Calculations on ZrTa3N2 (space group P31m, trigonal) with DFT (r2SCAN) yield a ΔEf of -1.1 eV atom⁻¹.